crystal; system; method; remark; electric quadrupole coupling constant C_Q of the O-17 nucleus [MHz]
amorphous 1:3:2 indium-gallium-zinc oxide; "O atom (bonded to 1 Ga and 3 Zn; to 1 Ga and 2 Zn without the defect; 3.01 Å from the defect) at an O vacancy (charge +2; the missing O was bonded to 2 Ga and 1 Zn; nearest metals Ga at 1.9 Å, Zn at 2.1 Å, Ga at 2.6 Å, Ga at 3.2 Å and Zn at 3.3 Å)"; HSE06 on r²SCAN geometries; "such values missed their lab check; a learned potential made the glass"; 3.97
amorphous 1:4:1 indium-gallium-zinc oxide; "O atom (bonded to 2 In, 1 Ga and 1 Zn; 3.21 Å from the defect) at interstitial H (charge -1; as H on metal; nearest metals In at 1.9 Å, Ga at 1.9 Å, Zn at 2.6 Å, Ga at 2.8 Å and Zn at 3.1 Å)"; LAK on r²SCAN geometries; "such values missed their lab check; a learned potential made the glass; usually not the lowest form at this charge; includes a lasting rearrangement of the glass"; -2.44
non-crystalline In-Zn oxide of metal composition In:Zn = 1:5; "O atom (bonded to 1 In and 3 Zn; 3.33 Å from the defect) at interstitial H (charge -1; as H on metal; nearest metals Zn at 1.7 Å, Zn at 1.7 Å, Zn at 2.9 Å, Zn at 3.1 Å and Zn at 3.2 Å)"; LAK on r²SCAN geometries; "such values missed their lab check; a learned potential made the glass; usually not the lowest form at this charge"; 4.34
amorphous 5:1:6 indium-gallium-zinc oxide; "O atom (bonded to 2 In and 2 Zn; 2.83 Å from the defect) at an O vacancy with one H 3.3 Å away (charge -1; as H on metal; the missing O was bonded to 2 In and 2 Zn; the metals nearest to the vacant site are In at 1.6 Å, Zn at 1.8 Å, Zn at 2.0 Å, Zn at 2.3 Å and Zn at 3.6 Å)"; HSE06 on r²SCAN geometries; "such values missed their lab check; a learned potential made the glass; it may ionize in a larger cell; metals trap two of the electrons, and in HSE06 such forms are almost never as stable as charge +1"; -2.95
amorphous In-Ga oxide (In:Ga = 1:5); "O atom (bonded to 3 Ga; 3.18 Å from the defect) at an O vacancy (charge +2; the missing O was bonded to 3 Ga; nearest metals Ga at 1.6 Å, Ga at 2.4 Å, Ga at 3.1 Å, In at 3.3 Å and Ga at 3.6 Å)"; HSE06 on r²SCAN geometries; "such values missed their lab check; a learned potential made the glass; includes a lasting rearrangement of the glass"; 5.75
amorphous Ga-Zn oxide (Ga:Zn = 1:5); "O atom (bonded to 4 Zn; 3.09 Å from the defect) at an O vacancy (charge 0; the missing O was bonded to 4 Zn; nearest metals Zn at 1.6 Å, Zn at 1.7 Å, Zn at 1.7 Å, Zn at 2.0 Å and Zn at 3.1 Å)"; HSE06 on r²SCAN geometries; "such values missed their lab check; a learned potential made the glass"; 1.74
amorphous In-Ga-Zn oxide (In:Ga:Zn = 2:1:3); "O atom (bonded to 3 In and 1 Ga; 3.30 Å from the defect) at an O vacancy (charge 0; the missing O was bonded to 2 In and 1 Zn; nearest metals In at 2.0 Å, Zn at 2.3 Å, In at 2.6 Å, Zn at 2.6 Å and In at 3.0 Å)"; LAK on r²SCAN geometries; "such values missed their lab check; a learned potential made the glass; it may ionize in a larger cell"; -2.85
non-crystalline Ga-Zn oxide of metal composition Ga:Zn = 2:1; O atom (bonded to 2 Ga and 1 Zn at 1.84 to 1.95 Å), defect-free, quenched sample 8; LAK on r²SCAN geometries; "such values missed their lab check; a learned potential made the glass"; 4.84
amorphous In2O3; "O atom (bonded to 4 In; 3.01 Å from the defect) at an O vacancy with one H 3.3 Å away (charge -1; as H on metal; the missing O was bonded to 3 In; the metals nearest to the vacant site are In at 1.4 Å, In at 1.9 Å, In at 2.3 Å, In at 3.1 Å and In at 3.8 Å)"; HSE06 on r²SCAN geometries; "such values missed their lab check; a learned potential made the glass; metals trap two of the electrons, and in HSE06 such forms are almost never as stable as charge +1"; -1.16
non-crystalline Ga-Zn oxide of metal composition Ga:Zn = 1:1; "O atom (bonded to 1 Ga and 3 Zn; 3.35 Å from the defect) at interstitial H (charge -1; as a hydroxyl; nearest metals Zn at 2.3 Å, Zn at 2.5 Å, Zn at 2.6 Å, Zn at 2.6 Å and Ga at 2.8 Å)"; LAK on r²SCAN geometries; "such values missed their lab check; a learned potential made the glass; metals trap two of the electrons"; 4.41
non-crystalline In-Ga oxide of metal composition In:Ga = 3:1; O atom (bonded to 4 In at 2.09 to 2.29 Å), defect-free, quenched sample 5; r²SCAN with semicore states; "such values missed their lab check; a learned potential made the glass"; -1.45
amorphous In-Ga oxide (In:Ga = 1:2); "O atom (bonded to 2 In and 2 Ga; 3.31 Å from the defect) at an O vacancy (charge 0; the missing O was bonded to 2 In and 1 Ga; nearest metals In at 1.6 Å, Ga at 1.8 Å, In at 2.7 Å, Ga at 3.0 Å and Ga at 3.3 Å)"; HSE06 on r²SCAN geometries; "such values missed their lab check; a learned potential made the glass"; 1.64
amorphous 1:2:1 indium-gallium-zinc oxide; O atom (bonded to 1 In, 1 Ga and 1 Zn at 1.82 to 2.09 Å), defect-free, quenched sample 6; r²SCAN with semicore states; "such values missed their lab check; a learned potential made the glass"; 4.88
amorphous In-Ga-Zn oxide (In:Ga:Zn = 3:2:1); O atom (bonded to 3 In and 1 Zn at 1.96 to 2.24 Å), defect-free, quenched sample 6; r²SCAN with semicore states; "such values missed their lab check; a learned potential made the glass"; -2.04
non-crystalline Ga-Zn oxide of metal composition Ga:Zn = 5:1; "O atom (bonded to 3 Ga; 2.78 Å from the defect) at an O vacancy (charge 0; the missing O was bonded to 3 Ga; nearest metals Ga at 1.5 Å, Ga at 1.8 Å, Ga at 2.4 Å, Zn at 3.2 Å and Ga at 3.5 Å)"; HSE06 on r²SCAN geometries; "such values missed their lab check; a learned potential made the glass"; 6.18
Ga2O3 in the amorphous state; O atom (bonded to 3 Ga at 1.86 to 1.89 Å), defect-free, quenched sample 5; LAK on r²SCAN geometries; "such values missed their lab check; a learned potential made the glass"; 5.23
non-crystalline In-Ga oxide of metal composition In:Ga = 2:1; "O atom (bonded to 2 In and 2 Ga; 3.93 Å from the defect) at interstitial H (charge -1; as a hydroxyl; nearest metals Ga at 2.3 Å, Ga at 2.4 Å, In at 2.6 Å, In at 2.8 Å and Ga at 3.0 Å)"; LAK on r²SCAN geometries; "such values missed their lab check; a learned potential made the glass; it may ionize in a larger cell; metals trap two of the electrons, and in HSE06 such forms are almost never as stable as charge +1; includes a lasting rearrangement of the glass; the sign means little, as η is near 1"; 1.90
amorphous 1:3:6 indium-gallium-zinc oxide; "O atom (bonded to 1 In, 1 Ga and 2 Zn; 3.47 Å from the defect) (the lower in coupling of 2 such) at an O vacancy with one H 3.6 Å away (charge -1; as H on metal; the missing O was bonded to 4 Zn; the metals nearest to the vacant site are Zn at 1.6 Å, In at 1.6 Å, Zn at 1.9 Å, Zn at 3.3 Å and Zn at 3.5 Å)"; HSE06 on r²SCAN geometries; "such values missed their lab check; a learned potential made the glass; metals trap two of the electrons, and in HSE06 such forms are almost never as stable as charge +1; the sign means little, as η is near 1"; -3.07
amorphous InGaZnO4 of low density (5.53 g/cm³); "O atom (bonded to 2 In and 2 Zn; to 2 In and 1 Zn without the defect; 3.70 Å from the defect) at interstitial H (charge +1; as a hydroxyl; nearest metals Ga at 2.3 Å, Zn at 2.3 Å, Zn at 2.7 Å, Ga at 2.8 Å and In at 3.0 Å)"; HSE06 on r²SCAN geometries; "such values missed their lab check; a learned potential made the glass"; -2.07
non-crystalline In-Zn oxide of metal composition In:Zn = 1:2; "O atom (bonded to 2 In and 2 Zn; 2.99 Å from the defect) at interstitial H (charge -1; as a hydroxyl; nearest metals Zn at 2.5 Å, In at 2.8 Å, Zn at 2.9 Å, Zn at 3.1 Å and In at 3.1 Å)"; HSE06 on r²SCAN geometries; "such values missed their lab check; a learned potential made the glass; it may ionize in a larger cell; metals trap two of the electrons, and in HSE06 such forms are almost never as stable as charge +1"; -4.03
amorphous In-Zn oxide (In:Zn = 2:1); "O atom (bonded to 3 In and 1 Zn; 2.87 Å from the defect) at an O vacancy holding one H (charge +1; as H on metal; the missing O was bonded to 3 In and 1 Zn; nearest metals In at 2.3 Å, In at 2.4 Å, In at 2.4 Å, Zn at 2.7 Å and In at 2.9 Å)"; HSE06 on r²SCAN geometries; "such values missed their lab check; a learned potential made the glass; the structure isn't a minimum in HSE06; includes a lasting rearrangement of the glass"; -3.30
amorphous 2:3:1 indium-gallium-zinc oxide; "O atom (bonded to 2 Ga and 1 Zn; to 1 In, 2 Ga and 1 Zn without the defect; 2.80 Å from the defect) at interstitial H (charge +1; as a hydroxyl; nearest metals Ga at 2.5 Å, Ga at 2.6 Å, Ga at 2.6 Å, Zn at 2.7 Å and In at 2.8 Å)"; HSE06 on r²SCAN geometries; "such values missed their lab check; a learned potential made the glass; the sign means little, as η is near 1"; -3.82
non-crystalline In-Ga oxide of metal composition In:Ga = 1:1; "O atom (bonded to 2 In and 1 Ga; 2.30 Å from the defect) at an O vacancy holding one H (charge -1; as H on metal; the missing O was bonded to 1 In and 3 Ga; nearest metals In at 1.5 Å, Ga at 1.7 Å, Ga at 2.1 Å, Ga at 2.7 Å and Ga at 3.0 Å)"; LAK on r²SCAN geometries; "such values missed their lab check; a learned potential made the glass; metals trap two of the electrons, and in HSE06 such forms are almost never as stable as charge +1; includes a lasting rearrangement of the glass"; 3.80
amorphous 3:1:2 indium-gallium-zinc oxide; "O atom (bonded to 2 In, 1 Ga and 1 Zn; 3.21 Å from the defect) at interstitial H (charge -1; as a hydroxyl; nearest metals Zn at 2.6 Å, In at 2.8 Å, Ga at 2.8 Å, In at 2.8 Å and Zn at 2.9 Å)"; LAK on r²SCAN geometries; "such values missed their lab check; a learned potential made the glass; it may ionize in a larger cell; metals trap two of the electrons, and in HSE06 such forms are almost never as stable as charge +1"; 3.42